{"compound": "Si7P", "space_group": "Amm2, #38", "system": "middle dopant–dopant configuration", "method": "PBEsol", "shortest P···P pair distance d_min [Å]": 3.823}